Calculations on In2BiSe (space group #166) with PBEsol (remark: without LO-TO splitting) yield a highest optical phonon frequency at Γ of 117 cm^-1. Calculations on BaLaSn2O6 (space group #225) with r2SCAN (remark: doubtful: the average over energy may be far from the value at the Fermi level itself, and can even change the other way) yield an electronic density of states near the Fermi level (within about 0.2 eV) of 1.824 states/eV per atom.